| Compound | Space group | Method | Result |
|---|---|---|---|
| MgRuZn | No. 74 | r²SCAN | electrons per atom (filled shells, Ru 4d) 7.8; band centre from the Fermi level (filled shells, Ru 4d) -2.44 eV; electrons per atom (filled shells, Zn 3d) 10; band centre from the Fermi level (filled shells, Zn 3d) -7.50 eV |
| FrYSe2 | R-3m | HSE06 | calculated least direct gap 3.00 eV; calculated band gap with spin-orbit coupling 2.46 eV; calculated least direct gap with spin-orbit coupling 2.84 eV |
| Ba3Mg4In2 | C2/m | r²SCAN | states at the Fermi level 0.78 per eV per atom |
| AgCdScBr6 | No. 163 | r2SCAN+SOC | r2SCAN gap with the coupling 2.72 eV |